compound; observed; method; remark; result
interface of In0.3125Al0.6875As0.875P0.125 with ZnxMg1−xSe (x = 0.1875) grown on MgS0.5Se0.5(110); -; HSE06 + SOC; this method failed a lab check: barrier for electrons; electron barrier from the first layer into the second -0.097 eV
interface of InxGa1−xAs (x = 0.75) with InxGa1−xAs (x = 0.375) grown on InP(001); -; HSE06 + SOC; -; "electron barrier from the first layer into the second 0.133 eV; hole barrier from the first layer into the second 0.021 eV; theoretical first layer's gap 0.448 eV; theoretical second layer's gap 0.602 eV"
interface of In0.75Al0.25As0.5P0.5 with InAs1−xPx (x = 0.75) grown on InP(110); -; HSE06 + SOC; -; "electron barrier from the first layer into the second -0.189 eV; hole barrier from the first layer into the second -0.068 eV; theoretical first layer's gap 1.370 eV; theoretical second layer's gap 1.114 eV"
Zn0.625Cd0.375Se/AlAs on Hg0.375Mg0.625S(110); -; HSE06 + SOC; this method failed a lab check: barrier for electrons; electron barrier from the first layer into the second 0.539 eV
interface of InxAl1−xSb (x = 0.875) with In0.25Ga0.75As0.1875Sb0.8125 grown on In0.4375Ga0.5625Sb(001); -; HSE06 + SOC; a layer has next to no gap; "electron barrier from the first layer into the second -0.368 eV; hole barrier from the first layer into the second 0.026 eV; theoretical first layer's gap 0.356 eV; theoretical second layer's gap 0.013 eV"
Hg0.0625Zn0.9375S0.5Te0.5/Hg0.125Mg0.875S on GaAs(001); -; HSE06 + SOC; -; "electron barrier from the first layer into the second -0.232 eV; hole barrier from the first layer into the second 1.713 eV; theoretical first layer's gap 1.935 eV; theoretical second layer's gap 3.415 eV"
interface of GaP with AlP grown on Al0.0625Ga0.9375P(001); the interface of AlP with GaP (zincblende): valence band offset = 0.55 eV (GaP's edge is the higher); HSE06 + SOC; -; "electron barrier from the first layer into the second -0.605 eV; hole barrier from the first layer into the second 0.600 eV; theoretical first layer's gap 2.213 eV; theoretical second layer's gap 2.208 eV"
interface of ZnS1−xTex (x = 0.0625) with ZnSe grown on ZnS0.1875Se0.8125(110); -; HSE06 + SOC; -; "electron barrier from the first layer into the second 0.099 eV; hole barrier from the first layer into the second -0.233 eV; theoretical first layer's gap 2.473 eV; theoretical second layer's gap 2.339 eV"
interface of InxAl1−xSb (x = 0.0625) with GaSb grown on In0.0625Al0.9375Sb(001); -; HSE06 + SOC; -; "electron barrier from the first layer into the second -0.617 eV; hole barrier from the first layer into the second -0.483 eV; theoretical first layer's gap 1.517 eV; theoretical second layer's gap 0.417 eV"
PbTiO3/AgTaO3 on AgTaO3(001); -; a dielectric-dependent hybrid + SOC; this method failed a lab check: barrier for electrons; electron barrier from the first layer into the second 0.318 eV
In0.75Al0.25As0.125Sb0.875/InSb on InSb(001); -; HSE06 + SOC; -; "electron barrier from the first layer into the second -0.085 eV; hole barrier from the first layer into the second -0.050 eV; theoretical first layer's gap 0.212 eV; theoretical second layer's gap 0.077 eV"
In0.4375Ga0.5625As0.0625P0.9375/In0.625Ga0.375P on GaAs(001); -; HSE06 + SOC; -; "electron barrier from the first layer into the second -0.127 eV; hole barrier from the first layer into the second -0.009 eV; theoretical first layer's gap 1.881 eV; theoretical second layer's gap 1.745 eV"
interface of InAs with AlSb grown on GaSb(110); "the interface of AlSb with InAs: conduction band offset = 1.35 eV (in size); the interface of InAs with AlSb: valence band offset = 0.11 eV (AlSb's edge is the higher, 300 K)"; HSE06 + SOC; -; "electron barrier from the first layer into the second 1.422 eV; hole barrier from the first layer into the second -0.242 eV; theoretical first layer's gap 0.253 eV; theoretical second layer's gap 1.433 eV"
interface of In0.0625Al0.3125Ga0.625P with GaP grown on GaP(001); -; HSE06 + SOC; -; "electron barrier from the first layer into the second 0.201 eV; hole barrier from the first layer into the second -0.148 eV; theoretical first layer's gap 2.166 eV; theoretical second layer's gap 2.218 eV"
interface of Si1−xGex (x = 0.71875) with Si1−xGex (x = 0.5) grown on Si0.5Ge0.5(001); -; HSE06 + SOC; -; "electron barrier from the first layer into the second -0.134 eV; hole barrier from the first layer into the second 0.232 eV; theoretical first layer's gap 0.870 eV; theoretical second layer's gap 0.968 eV"
interface of In0.75Ga0.25As0.8125Sb0.1875 with InxAl1−xAs (x = 0.625) grown on InP(001); -; HSE06 + SOC; -; "electron barrier from the first layer into the second 0.407 eV; hole barrier from the first layer into the second 0.516 eV; theoretical first layer's gap 0.226 eV; theoretical second layer's gap 1.149 eV"